First-principles data

crystal & space group & theory & volume [Å³/atom] \\
\hline
Gd2NBr2 & R-3m & r2SCAN+rVV10 & 23 \\
AlAsO3 & R-3 & PBE & 15 \\